DFT results

AgNCO (space group P21/m); r2SCAN+D4 (remark: doubtful: it includes the strain energy of another functional's geometry); formation energy per atom -0.3 eV per atom; vs experiment: formation enthalpy -23.1 kcal/mol (calorimetry)
Hf4TiN5 (space group I4/m), (100) surface, 10.6 Å film; r2SCAN meta-GGA; surface energy per unit area 2.1 J/m^2
AgPd5Al9 (space group R3, #146); PET-MAD-S 1.6 (machine-learned potential); cell volume per atom 16 Å³/atom
CoPtB2 (space group C2/m, #12); HSE06 hybrid DFT; calculated E_gap 0.0 eV
Ba5Ag2Sn (space group Fmmm, #69), neutral Vac(Ag) (site 1 of 2), pure-element reservoirs, 32-atom supercell; HSE06 hybrid DFT (remark: doubtful: it includes the strain energy of another functional's geometry); formation energy 0.9 eV
V7Mo2 (space group C2/m, #12), (1 0 0)-oriented surface, 9.0 Å thin film; r2SCAN+rVV10; calculated E_gap 0.0 eV
KZrSe2F (space group P21/m, #11), (0 1 0)-oriented surface, 7.7 Å thin film; HISS; IP 6.2 eV
ZrNbV4 (space group F-43m, #216), Mn(V), site fraction 1/16; r2SCAN meta-GGA; DOS within ~0.4 eV of EF 1.389 states/eV per atom
InAl5P6 (space group C222), neutral In-on-P antisite (next to 4 Al), 24-atom cell, from the pure elements; PET-OMat-S (machine-learned potential); formation energy 3.8 eV
La2Cu3Al (space group P63/mmc), neutral La-on-Al antisite, 36-atom cell, from the pure elements; MACE-MPA-0 (machine-learned potential); formation energy 2.3 eV
Na2LiRhH6 (space group Fm-3m, #225), Mg(Li), site fraction 1/4; DD-r2SCANH; calculated largest eigenvalue gap in the neighborhood of the Fermi level 2.622 eV; calculated ε(lowest unoccupied) − ε(highest occupied) 0.000 eV
ordered TiTa0.5Nb0.5O4 (space group Cm, #8), N(O) (site 1 of 8), site fraction 1/32; r2SCAN meta-GGA; a-axis lattice constant 12.24 Å; b-axis lattice constant 3.932 Å; lattice parameter c 6.630 Å; average distance from the dopant site to its 3 nearest neighbors 1.960 Å; change in average atomic volume -0.200 %
BeCu2SiS4 (space group I-42m), Pb substituting for Cu, 1 in 10; r2SCAN meta-GGA (remark: doubtful); total magnetic moment per cell 0.188 Bohr magnetons; maximum spin magnetic moment on a single atom 0.020 Bohr magnetons
KCN6O2 (space group P-1, #2), (0 1 0)-oriented surface, 12.1 Å thin film; MS1; IP 6.8 eV
FePt4 (space group I4/m, #87); EAM (force field); G_Hill 74.38 GPa; isotropic Young's modulus in the Voigt–Reuss–Hill (VRH) scheme 205.1 GPa; elastic constant C11 362.6 GPa; elastic constant C12 231.1 GPa; elastic constant C13 249.9 GPa; elastic constant C33 356.1 GPa
LiSr2Fe2N3 (space group C2/c), In substituting for Fe, 1 in 8; HSE06 hybrid DFT; ΔE_sub 2.7 eV
ordered TiCoCuGa0.5In0.5 (space group P-4m2, #115); r2SCAN meta-GGA; cell volume per atom 13 Å³/atom
Cu2ZnSnS4 (space group I-42m), Zr substituting for Cu, 1 in 10; TM (remark: doubtful: the moment doesn't fit the electron count, so bands are partly filled on this k-mesh); total magnetic moment per cell 0.736 Bohr magnetons; maximum spin magnetic moment on a single atom 0.165 Bohr magnetons
InGaAl2O6 (space group C2/c); HSE06 hybrid DFT; formation energy per atom -2.4 eV per atom
Ca2PtAu (space group P21/m), (010) surface, 8.8 Å film; SCAN+rVV10; work function Φ 3.1 eV
ZrTi2AgN (space group P4/mmm, #123), neutral N(i), calculated in a cell of 30 atoms; DFT (PBEsol); DOS within ~0.4 eV of EF 0.676 states/eV per atom
InAl2As2Sb (space group I-4m2, #119), (1 0 0)-oriented surface, 4.2 Å thin film; DFT (PBEsol); IP 5.1 eV
Ti3GaN (space group P4/mbm, #127), (1 0 0)-oriented surface, 8.5 Å thin film; HSE06 hybrid DFT; calculated E_gap 0.0 eV
Ag2HgBr4 (space group I-42m, #121), Cl(Br), site fraction 1/20; HSE06 hybrid DFT; calculated largest eigenvalue gap in the neighborhood of the Fermi level 2.551 eV; calculated ε(lowest unoccupied) − ε(highest occupied) 2.551 eV